Computed values

r2SCAN run on Ca6F2IN3 (P-3m1) finished: N 2p PDOS per atom integrated over occupied states = 4.9, normalized first moment of the occupied N 2p projected density of states about the VBM = -0.68 eV, I 5p PDOS per atom integrated over occupied states = 5.7, normalized first moment of the occupied I 5p projected density of states about the VBM = -3.10 eV, F 2p PDOS per atom integrated over occupied states = 5.8, normalized first moment of the occupied F 2p projected density of states about the VBM = -6.28 eV
r2SCAN run on GeHf4Zn (P4/mcc) finished: Ge 4p PDOS per atom integrated over occupied states = 3.1, occupied Ge 4p band centre relative to EF = -3.26 eV
r2SCAN run on Zn2Ga2Sn (I4/mmm) finished: Zn 3d PDOS per atom integrated over occupied states = 9.9, occupied Zn 3d band centre relative to EF = -7.83 eV, Ga 4s PDOS per atom integrated over occupied states = 1.4, occupied Ga 4s band centre relative to EF = -6.02 eV, Ga 4p PDOS per atom integrated over occupied states = 2.4, occupied Ga 4p band centre relative to EF = -4.07 eV
r2SCAN run on CuSnZr (P63/mmc) finished: Zr 4d PDOS per atom integrated over occupied states = 3.2, occupied Zr 4d band centre relative to EF = -2.22 eV, Cu 3d PDOS per atom integrated over occupied states = 9.7, occupied Cu 3d band centre relative to EF = -3.52 eV, Sn 5s PDOS per atom integrated over occupied states = 1.3, occupied Sn 5s band centre relative to EF = -8.46 eV
r2SCAN+U run on CeYbSi2O7 (C2) finished: Ce 5d PDOS per atom integrated over occupied states = 1.2, occupied Ce 5d band centre relative to EF = -5.05 eV, Ce 4f PDOS per atom integrated over occupied states = 1.1, occupied Ce 4f band centre relative to EF = -0.70 eV, Yb 5d PDOS per atom integrated over occupied states = 1.0, occupied Yb 5d band centre relative to EF = -4.88 eV
r2SCAN run on MnZr3 (Immm) finished: Zr 4d PDOS per atom integrated over occupied states = 3.2, occupied Zr 4d band centre relative to EF = -1.45 eV, Mn 3d PDOS per atom integrated over occupied states = 5.4, occupied Mn 3d band centre relative to EF = -3.22 eV
r2SCAN+rVV10 run on C8H10Cu2I3NO2 (P-1) finished: C 2p PDOS per atom integrated over occupied states = 2.5, normalized first moment of the occupied C 2p projected density of states about the VBM = -7.15 eV, O 2p PDOS per atom integrated over occupied states = 4.3, normalized first moment of the occupied O 2p projected density of states about the VBM = -5.95 eV, I 5p PDOS per atom integrated over occupied states = 5.5, normalized first moment of the occupied I 5p projected density of states about the VBM = -2.78 eV
r2SCAN run on Pt4SbSi3Sr2 (P-4m2) finished: Sb 5p PDOS per atom integrated over occupied states = 3.5, occupied Sb 5p band centre relative to EF = -4.28 eV
r2SCAN+rVV10 run on InSn2Bi (I4/mmm) finished: Sn 5p PDOS per atom integrated over occupied states = 2.4, occupied Sn 5p band centre relative to EF = -2.77 eV, Bi 6s PDOS per atom integrated over occupied states = 1.7, occupied Bi 6s band centre relative to EF = -10.91 eV, Bi 6p PDOS per atom integrated over occupied states = 3.1, occupied Bi 6p band centre relative to EF = -2.84 eV
r2SCAN run on Ba2SbSn3 (Fmmm) finished: Ba 5p PDOS per atom integrated over occupied states = 6.0, occupied Ba 5p band centre relative to EF = -14.13 eV, Sn 5s PDOS per atom integrated over occupied states = 1.6, occupied Sn 5s band centre relative to EF = -7.03 eV, Sn 5p PDOS per atom integrated over occupied states = 3.0, occupied Sn 5p band centre relative to EF = -2.40 eV
r2SCAN run on CoLa2P (Amm2) finished: P 3p PDOS per atom integrated over occupied states = 3.8, occupied P 3p band centre relative to EF = -3.26 eV
r2SCAN run on BaCa2Zn (Cmcm) finished: Ba 5p PDOS per atom integrated over occupied states = 6.0, occupied Ba 5p band centre relative to EF = -14.34 eV, Zn 3d PDOS per atom integrated over occupied states = 10, occupied Zn 3d band centre relative to EF = -7.11 eV
r2SCAN run on Ga2HfPd (Cmcm) finished: Hf 5d PDOS per atom integrated over occupied states = 3.0, occupied Hf 5d band centre relative to EF = -2.73 eV, Pd 4d PDOS per atom integrated over occupied states = 9.2, occupied Pd 4d band centre relative to EF = -4.32 eV, Ga 4s PDOS per atom integrated over occupied states = 1.0, occupied Ga 4s band centre relative to EF = -7.65 eV
r2SCAN run on Au2CuMg2Sc2Zn (P-4m2) finished: Zn 3d PDOS per atom integrated over occupied states = 10, occupied Zn 3d band centre relative to EF = -7.52 eV
r2SCAN run on GeLaNRh (P4/nmm) finished: La 5d PDOS per atom integrated over occupied states = 1.6, occupied La 5d band centre relative to EF = -3.22 eV, La 4f PDOS per atom integrated over occupied states = 0.2, occupied La 4f band centre relative to EF = -2.42 eV, Rh 4d PDOS per atom integrated over occupied states = 8.4, occupied Rh 4d band centre relative to EF = -2.86 eV
r2SCAN run on La3Pd7Ga4 (C2/m) finished: La 5d PDOS per atom integrated over occupied states = 2.1, occupied La 5d band centre relative to EF = -2.81 eV, La 4f PDOS per atom integrated over occupied states = 0.2, occupied La 4f band centre relative to EF = -2.17 eV, Pd 4d PDOS per atom integrated over occupied states = 9.2, occupied Pd 4d band centre relative to EF = -3.24 eV
r2SCAN run on Au4Ga3InSr2 (P-4m2) finished: Au 5d PDOS per atom integrated over occupied states = 9.6, occupied Au 5d band centre relative to EF = -5.00 eV, In 5s PDOS per atom integrated over occupied states = 1.3, occupied In 5s band centre relative to EF = -5.65 eV, In 5p PDOS per atom integrated over occupied states = 2.4, occupied In 5p band centre relative to EF = -3.08 eV
r2SCAN+rVV10 run on C30H30N2O16Tm2 (P-1) finished: C 2p PDOS per atom integrated over occupied states = 2.6, normalized first moment of the occupied C 2p projected density of states about the VBM = -4.48 eV, O 2p PDOS per atom integrated over occupied states = 4.7, normalized first moment of the occupied O 2p projected density of states about the VBM = -2.83 eV
r2SCAN run on Mg3ZnIn2 (P4/mmm) finished: Zn 3d PDOS per atom integrated over occupied states = 10, occupied Zn 3d band centre relative to EF = -7.62 eV, In 5s PDOS per atom integrated over occupied states = 1.4, occupied In 5s band centre relative to EF = -5.46 eV, In 5p PDOS per atom integrated over occupied states = 2.8, occupied In 5p band centre relative to EF = -3.08 eV
r2SCAN+rVV10 run on As2Ba2Zn (P21/c) finished: As 4p PDOS per atom integrated over occupied states = 4.8, normalized first moment of the occupied As 4p projected density of states about the VBM = -1.22 eV
r2SCAN+rVV10 run on SrSn2P2 (P-3m1) finished: Sn 5s PDOS per atom integrated over occupied states = 1.7, occupied Sn 5s band centre relative to EF = -6.84 eV, Sn 5p PDOS per atom integrated over occupied states = 2.1, P 3p PDOS per atom integrated over occupied states = 4.1, occupied P 3p band centre relative to EF = -3.53 eV
r2SCAN run on Ge2TaZr2 (P4/mbm) finished: Ge 4p PDOS per atom integrated over occupied states = 3.0, occupied Ge 4p band centre relative to EF = -3.30 eV
r2SCAN run on MgIn5 (P-6m2) finished: In 5s PDOS per atom integrated over occupied states = 1.4, occupied In 5s band centre relative to EF = -4.55 eV, In 5p PDOS per atom integrated over occupied states = 1.8, occupied In 5p band centre relative to EF = -3.48 eV
r2SCAN run on Zr2NbRh5 (Pbam) finished: Zr 4d PDOS per atom integrated over occupied states = 2.9, occupied Zr 4d band centre relative to EF = -3.22 eV, Nb 4d PDOS per atom integrated over occupied states = 3.9, occupied Nb 4d band centre relative to EF = -3.47 eV, Rh 4d PDOS per atom integrated over occupied states = 8.3, occupied Rh 4d band centre relative to EF = -3.04 eV